## Ni₃Cd₂Sn₂ (space group #12)
PET-OMat-S (machine-learned potential) results
minimum optical phonon frequency ω_min at the Γ point (imaginary modes negative): 69.35 cm⁻¹

## EuTiO₃ (space group #140)
r²SCAN results
E_f: -3.51 eV/atom

## Ti₂CN (space group #123)
PBE results
average DOS within approximately ±0.2 eV of the Fermi level: 0.310 states/eV per atom
mean Fermi speed: 6.053 10⁵ m/s

## TiNbO4 (space group P-421m), (100) surface, 4.7 Å film
PBE results
average DOS within approximately ±0.2 eV of the Fermi level: 0.643 states/eV per atom

## Hf₂ZrS₃Se₃ (space group #156), Zr_Hf (q = 0) (site 1 of 2), 36-atom supercell, referenced to the pure elements
optB88-vdW results
remark: doubtful: it includes the strain energy of another functional's geometry
E_form: 0.13 eV

## CrNb₂CN₂ (space group #71)
SevenNet-l3i5 (machine-learned potential) results
minimum optical phonon frequency ω_min at the Γ point (imaginary modes negative): 56.25 cm⁻¹

## LiBiHfTiO₆ (space group #146)
PBE results
calculated E_g: 2.66 eV

## orthorhombic perovskite SrHfO₃ (space group #62), (001) surface, 8.6 Å thick film
PBEsol results
surface energy γ: 1.35 J m⁻²

## Fe5CoNi2 (space group Cmm2)
vdW-DF-cx results
average DOS within approximately ±0.2 eV of the Fermi level: 1.045 states/eV per atom
DOS spin polarization near E_F: -17.53 %
largest atomic spin magnetic moment: 2.567 μ_B

## Sc₂In₂GaN₅ (space group #8), In_Sc (q = 0) (site 1 of 2), 30-atom supercell, referenced to the pure elements
r²SCAN results
E_form: 4.53 eV

## Sr₂TiO₄ (space group #71), V_Sr (q = 0), -0.75% biaxial strain in the (100) plane, 35-atom supercell
PBEsol+U results
total spin magnetic moment of the cell: 1.999 μ_B
largest atomic spin magnetic moment: 0.225 μ_B

## GeSnPCl (space group R3m), (11-20) surface, 3.9 Å film
PBE results
ionization potential (IP): 4.39 eV

## TaWN₂ (space group #44), (100) surface, 4.4 Å thick film
PBE results
average DOS within approximately ±0.2 eV of the Fermi level: 0.891 states/eV per atom

## Pd₂Sb₂TeSe (space group #4)
PET-MAD-S 1.6 (machine-learned potential) results
cell volume per atom: 23.0 Å³/atom

## In₃PAsSb (space group #8), (010) surface, 4.4 Å thick film
WC results
EA: 3.43 eV

## Cd₃ZnSe₄ (space group #156), Cd_Zn (q = 0), 32-atom supercell
PBE results
average outward relaxation of the first-neighbor shell around the defect: 0.134 Å
greatest distance moved by any host atom: 0.149 Å

## SnCuO₂ (space group #99), isolated sheet, thickness 1 layer
LDA results
cleaving energy: 0.39 J m⁻²

## Hf₃Se₅S, isolated sheet
r²SCAN results
calculated E_g: 1.04 eV

## bcc Fe (space group Im-3m), (111) surface, 11.3 Å film
revPBE results
magnetic moment: 2.26 Bohr magnetons per atom

## SnSi₂O₆ (space group #5), V_O (q = 0) (site 3 of 3), 36-atom supercell
PBEsol results
greatest distance moved by any host atom: 0.514 Å

## ZrSiO₄ (space group #44), Sb_Zr, 12.5% Sb-doped, at a (110) biaxial strain of -1.5% (ordered structure's axes)
PBEsol results
total spin magnetic moment of the cell: 1 μ_B
largest atomic spin magnetic moment: 0.190 μ_B

## AgAl (space group #166)
r²SCAN+SOC results
calculated E_g: 0.00 eV

## wurtzite AlSb (space group #186), (101̄0) surface, 15.2 Å thick film
PBE results
EA: 3.83 eV
observed: AlSb (zincblende, F-43m): electron affinity = 3.65 eV

## MgCd₃O₄ (space group #38), (010) surface, 13.0 Å thick film
optB88-vdW results
EA: 5.22 eV